Calculated properties

trigonal Zr2Nb4C3 in P-3m1 / r2SCAN+SOC / heat of formation: -0.6 eV per atom
rhombohedral In2GaAlAs4 in R3m / PET-OMAD-S (machine-learned potential) / heat of formation: -0.3 eV per atom